Crystal & Symmetry & Theory & Volume per atom [Å3/atom] \\
\hline
tetragonal TlPb$_{2}$Te$_{2}$Br & I4/mmm & r²SCAN+rVV10 & 34.9 \\
TaCsTe3 & P6_3/mmc, #194 & r2SCAN & 37.4 \\